Within r2SCAN+SOC, a neutral calcium monovacancy (VCa) in calcium palladium ruthenium germanide CaPdRuGe₂ (space group I4̄m2, tetragonal) (25 atoms/cell) is found to have a density of states N(E) averaged over approximately EF ± 0.4 eV of 0.402 states/eV per atom.
Within PBEsol, Bi substituting for Sn in CaNi4Sn2 (space group I4/mcm) (1 in 8) is found to have a density of states N(E) averaged over approximately EF ± 0.4 eV of 0.657 states/eV per atom.
YCo2P2 (space group P4/nmm) was studied in PBEsol, where its density of states N(E) averaged over approximately EF ± 0.4 eV equals 0.530 states/eV per atom, its DOS spin polarization near EF equals 7.95 % and its max. atomic spin moment ms equals 0.348 μ_B.
Within HSE06, Ta₄NbW₅ intermetallic (space group Cmmm, orthorhombic) is found to have a density of states N(E) averaged over approximately EF ± 0.4 eV of 0.600 states/eV per atom.
Within HSE06, P substituting for Se (site 5 of 7) in Y4ScSe7 (space group Cm) (1 in 21) is found to have a density of states N(E) averaged over approximately EF ± 0.4 eV of 0.121 states/eV per atom.
Within PBEsol, a substitutional tantalum impurity at the zirconium site (TaZr) in zirconium platinum antimonide ZrPt₅Sb (space group P4/mmm, tetragonal) (1-in-4 replacement) is found to have a density of states N(E) averaged over approximately EF ± 0.4 eV of 0.518 states/eV per atom.
A neutral Si-on-Ni antisite in Ca3Ni4Si4 (space group I-43m) (33-atom cell) was studied in HSEsol, where its density of states N(E) averaged over approximately EF ± 0.4 eV equals 0.345 states/eV per atom.
Al substituting for Zn (next to 3 Au and 9 Zn) in AuZn5 (space group P-62m) (20% Al) was studied in HSE06, where its density of states N(E) averaged over approximately EF ± 0.4 eV equals 0.137 states/eV per atom.
A neutral W vacancy (site 1 of 3) in W3ReS2Se6 (space group Pm) (24-atom cell) was studied in HSE06, where its density of states N(E) averaged over approximately EF ± 0.4 eV equals 0.340 states/eV per atom.
A substitutional cadmium impurity at the zinc site (CdZn) in Sc₄Pd₂NiZn intermetallic (space group R3̄m, rhombohedral) (1-in-4 replacement) was studied in LDA, where its density of states N(E) averaged over approximately EF ± 0.4 eV equals 0.783 states/eV per atom.
A neutral phosphorus monovacancy (VP) (next to 4 La and 2 Y) in lanthanum yttrium phosphide LaYP₂ (space group P4/mmm, tetragonal) (32 atoms/cell) was studied in N12, where its density of states N(E) averaged over approximately EF ± 0.4 eV equals 0.273 states/eV per atom.
A substitutional lead impurity at the silver site (PbAg) in Ba₂SrAg₆ intermetallic (space group P6/mmm, hexagonal) (Pb doping level: 5.56%) was studied in HSE06, where its density of states N(E) averaged over approximately EF ± 0.4 eV equals 0.380 states/eV per atom.
Within HSE06, a neutral germanium monovacancy (VGe) in a sheet of GeNbTe₄ (36 atoms/cell) is found to have a density of states N(E) averaged over approximately EF ± 0.4 eV of 0.272 states/eV per atom.
Within HSE06, a substitutional hafnium impurity at the titanium site (HfTi) (next to 12 Mo and 2 Ti) in Ti₃Mo₁₃ intermetallic (space group Amm2, orthorhombic) (1-in-6 replacement) is found to have a density of states N(E) averaged over approximately EF ± 0.4 eV of 0.515 states/eV per atom.
A neutral calcium monovacancy (v_Ca) in calcium titanium vanadium oxide Ca₂TiVO₆ (space group C2/m, monoclinic) (40 atoms/cell) was studied in r2SCAN, where its density of states N(E) averaged over approximately EF ± 0.4 eV equals 0.128 states/eV per atom, its DOS spin polarization near EF equals 70.42 %, its net spin magnetization integrated over the cell equals 1.996 μ_B and its max. atomic spin moment ms equals 0.648 μ_B.
Within LDA, a substitutional nickel impurity at the cobalt site (NiCo) (3-fold site) in CoAg intermetallic (space group P3̄m1, trigonal) (Ni doping level: 6.25%) is found to have a density of states N(E) averaged over approximately EF ± 0.4 eV of 1.011 states/eV per atom, a DOS spin polarization near EF of -67.03 %, a net spin magnetization integrated over the cell of 24.6 μ_B and a max. atomic spin moment ms of 1.637 μ_B.
A substitutional tantalum impurity at the hafnium site (TaHf) in hafnium zinc nitride Hf₃Zn₃N (space group Fd3̄m, cubic) (1-in-12 replacement) was studied in vdW-DF2, where its density of states N(E) averaged over approximately EF ± 0.4 eV equals 0.595 states/eV per atom.
the yttrium scandium antimonide Y₃Sc₂Sb₃ (space group P6₃/mcm, hexagonal) was studied in HSE03, where its density of states N(E) averaged over approximately EF ± 0.4 eV equals 0.679 states/eV per atom, its shear modulus (VRH average) equals 43.64 GPa, its Hill-averaged Young's modulus equals 109.3 GPa, its C11 equals 140.5 GPa, its C12 equals 64.35 GPa and its C13 equals 27.36 GPa.
S₂TaTe₂W (space group P6̄m2, hexagonal) was studied in HSE06+D3(BJ), where its density of states N(E) averaged over approximately EF ± 0.4 eV equals 0.533 states/eV per atom.
A substitutional lutetium impurity at the yttrium site (LuY) in lanthanum yttrium germanide LaYGe₃ (space group C2/c, monoclinic) (1-in-6 replacement) was studied in r2SCAN+SOC, where its density of states N(E) averaged over approximately EF ± 0.4 eV equals 0.488 states/eV per atom.
Within HSEsol, a neutral magnesium monovacancy (VMg) (next to 2 Cu, 2 La and 8 Mg) in Mg₄LaCu intermetallic (space group P6̄2m, hexagonal) (54 atoms/cell) is found to have a density of states N(E) averaged over approximately EF ± 0.4 eV of 0.531 states/eV per atom.
CsCl-type RuV was studied in HSE03, where its density of states N(E) averaged over approximately EF ± 0.4 eV equals 1.254 states/eV per atom.
Within HSE06, a substitutional antimony impurity at the indium site (SbIn) in NaCl-type InTe (Sb doping level: 6.25%) (remark: doubtful: the k-mesh, or the interpolation on it, may be too coarse) is found to have a density of states N(E) averaged over approximately EF ± 0.4 eV of 0.402 states/eV per atom.
Neutral silicon on the zinc site (SiZn) (4-fold site) in strontium zinc aluminum silicide Sr₂Zn₃Al₄Si (space group P4̄m2, tetragonal) (30 atoms/cell) was studied in r2SCAN, where its density of states N(E) averaged over approximately EF ± 0.4 eV equals 0.284 states/eV per atom.
A neutral gold monovacancy (VAu) in Mg₄AuCu intermetallic (space group I422, tetragonal) (48 atoms/cell) was studied in optB88-vdW, where its density of states N(E) averaged over approximately EF ± 0.4 eV equals 0.373 states/eV per atom.
A substitutional lead impurity at the indium site (PbIn) (6-fold site) in Pd₂In₃ intermetallic (space group P3̄m1, trigonal) (Pb doping level: 3.7%) was studied in r2SCAN, where its density of states N(E) averaged over approximately EF ± 0.4 eV equals 0.267 states/eV per atom.
the calcium tungsten nitride Ca₃WN₃ (space group P6₃/m, hexagonal) was studied in MS-B86bl, where its density of states N(E) averaged over approximately EF ± 0.4 eV equals 0.366 states/eV per atom.
Within LDA, a neutral Al interstitial in Al3N2As (space group P3m1) (48-atom cell) is found to have a density of states N(E) averaged over approximately EF ± 0.4 eV of 0.135 states/eV per atom.
Within r2SCAN, a neutral N vacancy (site 2 of 4) in Zr4NbCN4 (space group R3m) (30-atom cell) is found to have a density of states N(E) averaged over approximately EF ± 0.4 eV of 0.349 states/eV per atom.
A substitutional lead impurity at the magnesium site (PbMg) in MgRh₂Pt intermetallic (space group P4/mmm, tetragonal) (1-in-8 replacement) was studied in HSE12s, where its density of states N(E) averaged over approximately EF ± 0.4 eV equals 0.494 states/eV per atom.
MgY₂In₉ intermetallic (space group P4/mmm, tetragonal) was studied in r2SCAN+SOC, where its density of states N(E) averaged over approximately EF ± 0.4 eV equals 0.422 states/eV per atom.
A substitutional phosphorus impurity at the nitrogen site (P_N) in C₃NTi₃V (space group R3m, rhombohedral) (1-in-4 replacement) was studied in PBEsol, where its density of states N(E) averaged over approximately EF ± 0.4 eV equals 0.342 states/eV per atom.